First-principles data

r²SCAN run on Y-Au-Ga compound YAu11Ga [C2/m, no. 12] finished: real part of the dielectric function at 633 nm = -12, imaginary dielectric function ε2(633 nm) = 13